compound & space group & functional & remark & electron effective mass [m₀] \\
\hline
Sr4GeSn & R-3m & PBEsol & - & 0.49 \\
Mg2Cd4Se3STe2 & C2, no. 5 & GLLB-SC & - & 0.15 \\
NaLi3Cu4S4 & C2/m & HSE12s & - & 0.25 \\
Mg2CdZnSe2S2 & C2 & r2SCAN & - & 0.20 \\
Cd2Mg3ZnTe6 & P1 & TASK & - & 0.22 \\
SnAsSe & Pnna, no. 52 & r²SCAN+D3(BJ) & doubtful & 0.39 \\
PbSi7C8 & P-4m2, no. 115 & PBEsol & - & 0.33 \\
ordered Sc0.25In0.25Al0.5N & Cm, no. 8 & r2SCAN & - & 0.64 \\